With DFT-LDA, we obtain for the Rh-Cu-Pd compound Rh3CuPd2 [P-62m] (remark: doubtful: it includes the strain energy of another functional's geometry) a mixing energy relative to RhCu and RhPd in the P-6m2 structure of 4.545 meV atom⁻¹.